Ga0.6875In0.3125P/Al0.6875In0.3125P heterojunction, strained to Al0.75Ga0.25As (001) by HSE06 + SOC => conduction band offset (second layer relative to the first layer) -0.234 eV, valence band offset (first layer relative to the second layer) 0.368 eV, computed energy gap of the first layer 1.93 eV, computed energy gap of the second layer 2.07 eV
Ge/Ge0.03125Si0.96875 heterojunction, strained to Ge (110) by HSE06 + SOC => conduction band offset (second layer relative to the first layer) -0.439 eV, valence band offset (first layer relative to the second layer) 0.531 eV, computed energy gap of the first layer 0.716 eV, computed energy gap of the second layer 0.809 eV